Computed values

a free-standing (111) film of 10 cation layers cut from polar orthorhombic (Pca21) ZrO2, polar axis c, with 1 × (OH⁻ added on the positive face and H⁺ added on the negative face) per 46 Å² cell / LDA on r2SCAN+rVV10 geometries (remark: not checked against measurements; sensitive to the arrangement of H) / E_vac(P+ face) − E_vac(P− face): 0.55 eV
unsupported 8-cation-layer (011) slab cleaved from ferroelectric o-Hf0.5Zr0.5O2 (Pca21), polar axis c, Hf and Zr in alternate planes, with 1 × (NH2⁻ added on the positive face and H⁺ added on the negative face) per 37 Å² cell / LDA on r2SCAN+rVV10 geometries (remark: not checked against measurements; sensitive to the arrangement of H) / E_vac(P+ face) − E_vac(P− face): 0.73 eV
unsupported 6-cation-layer (001) slab cleaved from ferroelectric o-HfO2 (Pca21), polar axis c, with 1 H2O taken up on each face and 1 × (H⁺ taken off on the positive face and H⁺ added on the negative face) per 26 Å² cell / LDA on r2SCAN+rVV10 geometries (remark: not checked against measurements; sensitive to the arrangement of H) / E_vac(P+ face) − E_vac(P− face): 1.30 eV
(0001) slab in vacuum with 10 cation layers cleaved from bulk wurtzite AlN (space group P6_3mc), bare / r2SCAN on r2SCAN+rVV10 geometries (remark: not checked against measurements; unsure, as the film's gap is nearly or fully closed in r2SCAN+rVV10) / E_vac(P+ face) − E_vac(P− face): -2.41 eV
a free-standing (0001) film of 4 cation layers cut from wurtzite (P63mc) ZnO, 2×2 cell, with 2 × (OH⁻ added on the positive face and H⁺ added on the negative face) per 36 Å² cell / LDA on r2SCAN+rVV10 geometries (remark: not checked against measurements; sensitive to the arrangement of H) / E_vac(P+ face) − E_vac(P− face): -0.66 eV